Computed values

At the DFT-r2SCAN level, La3SbSe2 (Immm) shows an energy of formation of -2.01 eV per atom.
At the DFT-HSE06 level, SrSeO4 (P21/c) shows an energy of formation of -1.74 eV per atom. Experimentally, it has a formation enthalpy of -1143 kJ/mol (298 K).
According to r²SCAN+D4, AlLa₃C₃ (Pmma) has an energy of formation of -0.37 eV per atom.
According to r²SCAN+rVV10, SrTeO₄ (P2₁/c) has an energy of formation of -2.02 eV per atom.
At the DFT-HSE06 level, SrCd3O4 (C2/m) shows an energy of formation of -1.46 eV per atom.
According to DFT-r2SCAN, TlPbCuAs2S5 (P-1) has an energy of formation of -0.37 eV per atom.
According to DFT-r2SCAN, Zr₁₀Si₃Sb₃ (P6̄2m) has an energy of formation of -0.79 eV per atom.
At the r²SCAN+D4 level, Ge₂Se (Cmcm) shows an energy of formation of -0.12 eV per atom.
According to DFT-PBEsol, CoFe₃Nb₂ (P6₃/mmc) has an energy of formation of -0.19 eV per atom.
At the r²SCAN+rVV10 level, N3SeS4Cl5 (P21/c) shows an energy of formation of -0.03 eV per atom.
At the DFT-r2SCAN level, GaRh₅Zr₂ (Pbam) shows an energy of formation of -0.90 eV per atom.
At the DFT-PBEsol level, WTa₆ (R3̄) shows an energy of formation of -0.02 eV per atom.